4H-SiC (P6_3mc, #186), Ir_Si, 4H polytype, charge -2, spin 3/2, on the hexagonal site of Si, about C3v symmetry, nucleus: Ir with 4 C at 2.06 to 2.08 Å, part of the defect and with the most spin
functional: HSE06 hybrid DFT
remark: transition-metal guests' couplings missed their lab check; much of the isotropic part may be the PAW potential's error; the PAW potential made test molecules' isotropic parts too large; the orbital term is left out, and may be large; the isotropic part lacks core polarization; in a test radical the isotropic part was over 25% off the all-electron value
principal ¹⁹³Ir hyperfine value (smallest in size): -27.8 MHz
principal ¹⁹³Ir hyperfine value (middle in size): -27.8 MHz
principal ¹⁹³Ir hyperfine value (largest in size): -30.2 MHz